Within r2SCAN, the O_N-B_N complex in hexagonal BN (at the measured lattice, charge -1, atom: B with 4 B at 1.54 to 1.94 Å, part of the defect) is found to have a net Bader charge on B in the ground state of 0.79 e and a defect-induced change in the Bader charge on boron of -1.43 e.